Computed values

Crystal & Symmetry & System & Method & Result \\
\hline
ZrCuTlSe$_{3}$ & Cmcm, #63 & - & hybrid DFT (HSE06) & theoretical least direct gap 1.09 eV; theoretical band gap with spin-orbit coupling 0.99 eV; density 6.80 g/cm³; energy above competing phases -16 meV/atom \\
Cu$_{2}$ThP$_{2}$ & P$\bar{3}$m1, #164 & - & r²SCAN, of the electrons alone & refractive index 4.568; birefringence 0.311 \\
ordered In$_{0.5}$Ga$_{0.5}$S & I4/mcm, #140 & - & r²SCAN+rVV10 & theoretical band gap 0.62 eV \\
RbH$_{2}$I$_{2}$Br & Cm, #8 & - & r²SCAN+rVV10 & density 3.59 g/cm³; cohesive energy 2.30 eV/atom \\
SnHgF$_{6}$ & R$\bar{3}$, #148 & - & DFT (r2SCAN) & formation energy -2.30 eV per atom \\
TiIn$_{2}$OF$_{4}$ & Pnma, #62 & - & r²SCAN+rVV10 & theoretical Kane energy of the transition across the least direct gap 0.06 eV \\
YNaRb$_{2}$I$_{6}$ & Fm$\bar{3}$m, #225 & - & the Bethe-Salpeter equation (on r²SCAN's bands) & total oscillator strength of the first bright exciton 3.36 per nm³; height of the lowest singlet exciton above the lowest triplet 124.9 meV; binding energy of the lowest singlet exciton by the Bethe-Salpeter equation 1.105 eV; height of the first bright exciton above the lowest singlet 413 meV \\
CrAlLi$_{6}$O$_{4}$F$_{4}$ & P2/c, #13 & - & r²SCAN+U & density 3.30 g/cm³; energy above competing phases 3 meV/atom \\
Cu$_{6}$KS$_{2}$ & I4/mmm, #139 & - & r²SCAN+rVV10 & net magnetic moment 0.00 μB per atom \\
ordered TlI$_{0.5}$Cl$_{0.5}$ & Fm$\bar{3}$m, #225 & - & r²SCAN, of the electrons alone, at long wavelengths & birefringence 0.000; refractive index 2.421 \\
Cd$_{2}$HgTe$_{2}$I$_{2}$ & I2$_{1}$2$_{1}$2$_{1}$, #24 & temperature: 300 & Boltzmann equation in PET-MAD, on a structure that the potential relaxed and DFT didn't & share of the lattice thermal conductivity that is tunnelling between modes at 300 K by the Boltzmann equation in a learned potential 28 %; share of the heat-carrying phonons' scattering that is by four-phonon collisions at 300 K by the Boltzmann equation in a learned potential 19 %; free path beyond which half of the heat is carried at 300 K by the Boltzmann equation in a learned potential 13.4 nm \\
CuLu$_{3}$C$_{4}$ & Immm, #71 & - & DFT (r2SCAN) & density 10.25 g/cm³; energy above competing phases 107 meV/atom; cohesive energy 6.26 eV/atom; states at Fermi level 0.33 per eV per atom \\
AlCuLi$_{2}$ & P6$_{3}$/mmc, #194 & - & r²SCAN+rVV10 & density 2.60 g/cm³; cohesive energy 2.76 eV/atom; states at Fermi level 0.534 per eV per atom \\
IrTaGe & Pnma, #62 & - & DFT (r2SCAN) & volume 15.4 Å³ per atom \\
TlHgBr3 & P4/mmm & - & hybrid DFT (HSE06) & theoretical least direct gap 3.06 eV \\
TaBiS$_{2}$ & P$\bar{6}$m2, #187 & - & r²SCAN+rVV10 & width of the hyperbolic range of photon energy 0.56 eV; chroma C* 5; lightness L* 70; redness a* 5; yellowness b* 1; share of sunlight that a flat surface absorbs 46 % \\
ZnPtC$_{4}$N$_{4}$ & P4$_{2}$/mcm, #132 & - & DFT (r2SCAN) & volume 19.3 Å³ per atom \\
CdLi$_{2}$GeTe$_{4}$ & I$\bar{4}$2m, #121 & - & r²SCAN+rVV10 & density 4.82 g/cm³; energy above competing phases 15 meV/atom; cohesive energy 2.91 eV/atom \\
RbPbCl3 & R3c & - & r²SCAN+rVV10 & formation energy -1.77 eV per atom \\
KOH & Cmc2$_{1}$, #36 & - & hybrid DFT (HSE06) & theoretical band gap 5.60 eV \\
InHS2 & Pmn21 & - & DFT (r2SCAN) & largest coupling of a longitudinal thickness vibration 8.4 %; largest longitudinal piezoelectric strain coefficient 17.0 pC/N; largest longitudinal piezoelectric stress coefficient 1.06 C/m²; largest longitudinal piezoelectric voltage coefficient 95.4 mV m/N; hydrostatic piezoelectric coefficient 12.9 pC/N; largest piezoelectric shear coefficient 21.7 pC/N \\
MgCa$_{3}$Si$_{2}$ & P2$_{1}$/m, #11 & - & r²SCAN+rVV10 & hole mass in the heaviest direction 1.02 mₑ; holes' distance to the next band at their edge 0.31 eV; electrons' least distance to the next band, among the states near their edge 0.88 eV; holes' least distance to the next band, among the states near their edge 0.12 eV; mean mass of the heavier carrier 0.44 mₑ; contrast between the electrons' and the holes' directions 47.6 \\
HgCs$_{3}$Cl$_{5}$ & I4/mcm, #140 & - & DFT (r2SCAN) & net magnetic moment 0.00 μB per atom \\
LiGaSi2O6 & C2/c & - & r²SCAN, averaged at 300 K & mean hole mass 4.33 mₑ \\